- tetragonal NaAlSi (P4/nmm), (100)-oriented surface, 10.2 Å film: LDA mean distance to the nearest neighbour 2.673 Å, distance between the film's outermost nuclei 8.273 Å, shortest distance between two atoms 2.421 Å
- monoclinic Zn6TeS2Se3 (C2), (100)-oriented surface, 17.9 Å film: PET-OMat-S (machine-learned potential) surface energy 0.35 J/m2
- rhombohedral ordered Si0.5Ge0.5 (R-3m), neutral interstitial H (H_{i}), 52-atom cell, Ge-rich: PBE (remark: doubtful) formation energy 1.37 eV
- rhombohedral BaGe3 (R-3m): PBE (remark: doubtful) density of states within about 0.4 eV of the Fermi level 0.434 states/eV per atom
- monoclinic Lu4S5O (C2), As atom occupying a S lattice site (AsS) (site 3 of 3), 5% As: PBEsol+D3(BJ) net spin moment of the cell 1 μB, largest spin moment on one atom 0.545 μB
- Ba2CuO3 (Immm), (010) surface, 8.2 Å film: PBE+D3(BJ) computed smallest direct gap 0.680 eV
- rhombohedral ordered Sn0.5Ge0.5S0.5Te0.5 (R3m): PBE (remark: doubtful: it includes the strain energy of another functional's geometry) formation energy -0.22 eV/atom
- Si2CGe (Cm), Sb substituting for Ge (site 3 of 4), 1 in 8: r2SCAN (remark: doubtful: it includes the strain energy of another functional's geometry) substitution energy 1.88 eV